{"compound": "ordered Sn0.75Ge0.25Se", "space_group": "Pm-3m", "method": "r²SCAN+rVV10", "remark": "doubtful: the cell and its end members may not have kept one structure", "energy of mixing from SnSe and GeSe in the Fm-3m structure [meV/atom]": 22.23}